DFT results

formula; system; method; remark; result
N dangling bond plus added H (two Si back-bonds) near the Si3N4/Al0.25Ga0.75N polar-face interfaces; 5.4 Å into the amorphous Si3N4 from interface 1, the metal face, (0001), of Al0.25Ga0.75N against Si3N4; HISS; "one site in one model; a lower structure may be missing; not checked against measurements"; "binding energy (positive if bound) relative to a free H atom (Fermi level at mid-gap of Al0.25Ga0.75N) 4.89 eV; binding energy (positive if bound) relative to a free H atom (Fermi level at the CBM of Al0.25Ga0.75N) 2.68 eV"
a C dangling bond (backed by three Si) with added H near the interface of SiO2 on the polar faces of 4H-SiC (model 4); 0.9 Å into the 4H-SiC from interface 2, the C face, (000-1), of 4H-SiC against SiO2; HISS; "one site in one model; a lower structure may be missing; the same calculation in HSE06 missed its lab check"; "binding energy (positive if bound) relative to a free H atom (charge 0 before and after) 4.40 eV; binding energy (positive if bound) relative to a free H atom (Fermi level at the VBM of 4H-SiC) 4.40 eV; binding energy (positive if bound) relative to a free H atom (Fermi level at mid-gap of 4H-SiC) 4.40 eV; binding energy (positive if bound) relative to a free H atom (Fermi level at the CBM of 4H-SiC) 2.84 eV"